Computed values

G₀W₀@r²SCAN (with r²SCAN's spin-orbit coupling added) predicts that Li2IrTlH6 [R-3] has a theoretical G0W0+SOC direct band gap of 3.68 eV and a lowest direct bandgap relative to the fundamental bandgap (one-shot GW with spin-orbit interaction) of 0.22 eV. G₀W₀@r²SCAN (with r²SCAN's spin-orbit coupling added) predicts that PbSnCl4 [P2/m, No. 10] has a theoretical G0W0+SOC direct band gap of 4.05 eV and a lowest direct bandgap relative to the fundamental bandgap (one-shot GW with spin-orbit interaction) of 0.39 eV. G₀W₀@r²SCAN (with r²SCAN's spin-orbit coupling added) gives Li2PtH4 [I4/mmm, No. 139] a theoretical G0W0+SOC direct band gap of 3.91 eV and a lowest direct bandgap relative to the fundamental bandgap (one-shot GW with spin-orbit interaction) of 0.34 eV. G₀W₀@r²SCAN (with r²SCAN's spin-orbit coupling added) gives Li2SnSiS4 [Cm, No. 8] a theoretical G0W0+SOC direct band gap of 3.18 eV and a lowest direct bandgap relative to the fundamental bandgap (one-shot GW with spin-orbit interaction) of 0.05 eV.